DFT results

monoclinic Li2HfO3 (space group C2/c), O_i / HSE06 / transition level ε(0/+) measured from the VBM 0.44 eV / donor ionization energy (0/+) 5.58 eV / acceptor ionization energy (−/0) 3.19 eV / transition level ε(−/0) measured down from the CBM 2.83 eV / transition level ε(2−/−) measured from the VBM 3.37 eV / transition level ε(2−/−) measured down from the CBM 2.65 eV
SnGeO4 (space group I41md), F on O's site, site 8b at 0 0.19 0.73, in the growth that favours it most / r2SCAN with HSE06 band edges / E_f(q = +1, E_F = E_VBM) -2.34 eV / E_f(q = 0, E_F = E_VBM) 0.70 eV
monoclinic Cu2CdGeSe2S2 (space group C2), V_Cu, in the growth limit that most favours this defect / r2SCAN with HSE06 band edges / formation energy for E_F in the middle of the band gap 0.33 eV
beta-NaAlO2(100) surface, top layer O, then NaAl, from the bulk band edges / r²SCAN / ionization energy 6.38 eV